Simulation summary

cubic NaI(100) deposited on orthorhombic BaI₂(001) by r²SCAN+rVV10 with HSE06 band edges → valence offset (film less substrate) -0.285 eV, conduction offset (film less substrate) 0.287 eV